Computed values

The (3 2 1) surface of Cd1 Ni6 Y12 in Im-3, cubic was studied in r2SCAN, where its workfunction equals 3.25 eV.
Within r2SCAN, the (0 1 2) surface of Ba2 Ga3 Sn1 in Fmmm, orthorhombic is found to have a workfunction of 3.19 eV.
The (10-10) surface of N1 Ti6 in P-31m, trigonal was studied in r2SCAN, where its workfunction equals 3.27 eV.
The (1 0 3) surface of Co2 Ge2 U1 in I4/mmm, tetragonal was studied in r2SCAN, where its workfunction equals 4.18 eV.
The (001) surface of CeCr2Si2C in P4/mmm was studied in r2SCAN, where its workfunction equals 2.41 eV.
The (10-10) surface of Co4Ni3 in P63/m was studied in r2SCAN+rVV10, where its workfunction equals 4.61 eV.
The (1 0 1) surface of C16 Zr2Ni in I4/mcm, tetragonal (spin polarization neglected) was studied in r2SCAN, where its workfunction equals 3.52 eV.
The (10-10) surface of Re3 Rh1 in P6_3/mmc, hexagonal was studied in r2SCAN, where its workfunction equals 4.76 eV.
The (11-20) surface of Al3 Nb2 Ru1 in P6_3/mmc, hexagonal was studied in r2SCAN, where its workfunction equals 4.22 eV.
Within r2SCAN, the (1 1 0) surface of Cu2 Ga7 Rh1 in P4/mnc, tetragonal is found to have a workfunction of 4.23 eV.
Within r2SCAN, the (111) surface of Mn2CoB2 in Cmmm is found to have a workfunction of 4.83 eV.
Within r2SCAN, the (3 0 1) surface of Ga5 Mg2 in I4/mmm, tetragonal is found to have a workfunction of 4.08 eV.
Within r2SCAN, the (3 0 1) surface of Be1 Mo2 in I4/mcm, tetragonal is found to have a workfunction of 4.14 eV.
Within r2SCAN+rVV10, the (210) surface of InTe in Fm-3m is found to have a workfunction of 4.44 eV.
Within r2SCAN, the (21-31) surface of Ga2 La1 Mg3 in P6/mmm, hexagonal is found to have a workfunction of 3.52 eV.
Within r2SCAN, the (0 2 1) surface of ZrSi2-type LuGe2 is found to have a workfunction of 4.51 eV.
The (10-10) surface of HfMoC2 in P63/mmc was studied in r2SCAN, where its workfunction equals 3.65 eV.
The (0 1 2) surface of Fe2 Ga1 Ni5 in Fmmm, orthorhombic was studied in r2SCAN, where its workfunction equals 4.90 eV.
The (1 0 1) surface of Ge2 O1 Zr6 in P4/mnc, tetragonal was studied in r2SCAN, where its workfunction equals 3.76 eV.
The (0001) surface of N2 Sn1 Ti3 in P6_3/mmc, hexagonal was studied in r2SCAN, where its workfunction equals 4.90 eV.
The (0 1 3) surface of As6 Cr1 Fe2 in P2/m, monoclinic was studied in r2SCAN, where its workfunction equals 4.96 eV.
Within r2SCAN, the (20-21) surface of Au1 Ge2 Ni1 in P-3m1, trigonal (spin polarization neglected) is found to have a workfunction of 4.67 eV.
The (2 1 1) surface of terbium in Im-3m, cubic was studied in r2SCAN, where its workfunction equals 3.23 eV. Measurements on Tb (P63/mmc) find a work function of 3 eV (photoemission).
The (0 1 0) surface of Co1 La4 Ni1 in Pmc2_1, orthorhombic (spin polarization neglected) was studied in r2SCAN, where its workfunction equals 2.29 eV.
The (010) surface of Mg4NiIn in Immm (no spin) was studied in r2SCAN, where its workfunction equals 3.57 eV.
Within r2SCAN, the (0 0 1) surface of C3 Ho2 W2 in C2/m, monoclinic is found to have a workfunction of 4.50 eV.
The (1 0 0) surface of C1 O1 Ti4 in I-4m2, tetragonal was studied in r2SCAN, where its workfunction equals 3.35 eV.
The (100) surface of K5Sb2P2 in C2/m was studied in r2SCAN, where its workfunction equals 1.56 eV.
The (310) surface of antiperovskite Mn3InN in Pm-3m was studied in r2SCAN, where its workfunction equals 3.97 eV.
The (1 0 0) surface of Cd6 Pd1 in Cmcm, orthorhombic was studied in r2SCAN, where its workfunction equals 3.98 eV.
The (1 0 0) surface of Ag2 Au3 Mg1 in Cmmm, orthorhombic was studied in r2SCAN, where its workfunction equals 4.41 eV.
The (1 1 1) surface of Heusler Au2HfIn was studied in r2SCAN, where its workfunction equals 4.66 eV.